DFT results

Eu3AuO6 (P-1); DFT (r2SCAN); energy above hull 0.0 meV/atom; cohesive energy 5.17 eV/atom; density 8.72 g/cm³; formation energy with spin-orbit coupling -2.501 eV/atom
Sr$_2$LaBiO$_6$ (C2/m, no. 12); DFT (r2SCAN); volume 16.1 Å³ per atom
Ca2CrTa2O8 (P-1); r2SCAN+U; mean Bader charge (Ca) 1.59 e; mean Bader charge (Cr) 1.52 e; mean Bader charge (Ta) 2.96 e; mean Bader charge (O) -1.33 e
Cs2KEuF6 (Fm-3m); DFT (r2SCAN); electrons per atom (filled shells, Cs 5p) 5.9; band centre from the valence band top (filled shells, Cs 5p) -6.74 eV; electrons per atom (filled shells, K 3p) 6.0; band centre from the valence band top (filled shells, K 3p) -10.72 eV; electrons per atom (filled shells, Eu 5d) 1.1; band centre from the valence band top (filled shells, Eu 5d) -3.26 eV
Rb3Ag(SeO4)2 (P-3m1); DFT (r2SCAN); formation energy -1.28 eV per atom
SrNiGe$_2$ (Cmcm, no. 63); DFT (r2SCAN); plasma frequency 4.49 eV; rms Fermi velocity 5.41 ×10⁵ m/s; resistivity times mean free path 14.0 ×10⁻¹⁶ Ω m²; lowest plasma frequency 3.18 eV; highest plasma frequency 5.41 eV; resistivity times mean free path along best axis 9.82 ×10⁻¹⁶ Ω m²
SrNiIr2Ga4 (R-3m); DFT (r2SCAN); electrons per atom (filled shells, Ga 4p) 2.3; band centre from the Fermi level (filled shells, Ga 4p) -3.80 eV
CaLaNi$_2$Sb$_2$ (P6$_3$/mmc, no. 194); DFT (r2SCAN); states at the Fermi level per eV per atom of its element (Ca 3d) 0.18; states at the Fermi level per eV per atom of its element (La 5d) 0.30; states at the Fermi level per eV per atom of its element (La 4f) 0.057; states at the Fermi level per eV per atom of its element (Ni 3d) 0.65; states at the Fermi level per eV per atom of its element (Sb 5s) 0.011; states at the Fermi level per eV per atom of its element (Sb 5p) 0.34
La5CuS8 (I-4); DFT (r2SCAN); electrons per atom (filled shells, La 5d) 1.8; electrons per atom (filled shells, La 4f) 0.2; band centre from the valence band top (filled shells, La 4f) -2.23 eV; electrons per atom (filled shells, Cu 3d) 9.9; band centre from the valence band top (filled shells, Cu 3d) -0.90 eV; electrons per atom (filled shells, S 3p) 4.7
Zn$_2$Fe(PO$_4$)$_2$ (P$\bar{1}$, no. 2); r2SCAN+U; magnetic moment 0.31 μB per atom
Zr$_{12}$AuAl$_3$ (P4/mmm, no. 123); DFT (r2SCAN); permittivity at 633 nm (ε1) -3.9; permittivity at 633 nm (ε2) 21
Ba$_3$Sc$_2$UO$_9$ (P$\bar{3}$m1, no. 164); DFT (r2SCAN); hole mass (in the ab plane) 1.5 m_e; hole mass (along c) 2.5 m_e